When BaAu2O4 [I41/a] is calculated with DFT (PBEsol) (remark: without LO-TO splitting), the ω_max(Γ) is 619 cm⁻¹.